Computed values

Crystal, Space group, System, Method, Remark, Result
La₂Ir₄CuP₃, P4̄m2, -, r2SCAN+SOC, -, density of states within about 0.4 eV of the Fermi level 0.407 states/eV per atom
La₂Au₂Al, P4/mbm, "Vac_Al⁰ center, 30-atom supercell", HSE06 hybrid DFT, -, density of states within about 0.4 eV of the Fermi level 0.585 states/eV per atom
Ga₃Al₂P₂Sb₃, R3m, "Ga_Al⁰ center (next to 3 P and 1 Sb), 30-atom supercell", r2SCAN+SOC, "doubtful: the average over energy may be far from the value at the Fermi level itself, and can even change the other way", density of states within about 0.4 eV of the Fermi level 0.028 states/eV per atom
L12 Fe₃Ge, -, "Ga_Fe center, site fraction 1/24", DFT (PBEsol), -, density of states within about 0.4 eV of the Fermi level 0.995 states/eV per atom; spin polarisation near the Fermi level -52.23 %; net spin moment of the cell 45.23 μB; largest spin moment on one atom 2.222 μB
Rh2CuSi, Fm-3m, "Mn substituting for Cu, 1 in 8", HSE12s, -, density of states within about 0.4 eV of the Fermi level 0.221 states/eV per atom; spin polarisation near the Fermi level -9.27 %; net spin moment of the cell 5.724 μB; largest spin moment on one atom 4.312 μB
CaRhCu₄, F4̄3m, "Vac_Ca⁰ center, 24-atom supercell", DFT (PBEsol), -, density of states within about 0.4 eV of the Fermi level 0.446 states/eV per atom
L12 Pt3In, Pm-3m, "Mo substituting for In, 1 in 8", optB86b-vdW, -, density of states within about 0.4 eV of the Fermi level 0.607 states/eV per atom
Al3SbAs2, Cmcm, -, HSE06 hybrid DFT, -, density of states within about 0.4 eV of the Fermi level 0.229 states/eV per atom
Sc2HfZr4Ti, P4/mmm, "neutral O interstitial, 32-atom cell", HSE06 hybrid DFT, -, density of states within about 0.4 eV of the Fermi level 0.990 states/eV per atom
Ti₃PtC₂, P6₃/mmc, -, rev-vdW-DF2, -, density of states within about 0.4 eV of the Fermi level 0.565 states/eV per atom
RuRh₂NiAl₄, Amm2, "Co_Ni center, site fraction 1/4", r2SCAN meta-GGA, -, density of states within about 0.4 eV of the Fermi level 0.253 states/eV per atom
fluorite-type cobalt disilicide, Fm3̄m, "Ir_Co center, site fraction 1/8", OFR2, -, density of states within about 0.4 eV of the Fermi level 0.354 states/eV per atom
Ta₃MoAsP₃, Amm2, -, r2SCAN+SOC, -, density of states within about 0.4 eV of the Fermi level 0.319 states/eV per atom
HfMoGe, P31m, -, r2SCAN meta-GGA, -, density of states within about 0.4 eV of the Fermi level 0.829 states/eV per atom
TaW₃S₅Te₃, Pm, -, r2SCAN meta-GGA, -, density of states within about 0.4 eV of the Fermi level 0.370 states/eV per atom
Sc₆Sn₂Si, P31m, "Ti_Sc center (12-fold site), site fraction 1/18", r2SCAN meta-GGA, -, density of states within about 0.4 eV of the Fermi level 0.649 states/eV per atom; spin polarisation near the Fermi level -10.47 %; net spin moment of the cell 16.82 μB; largest spin moment on one atom 1.308 μB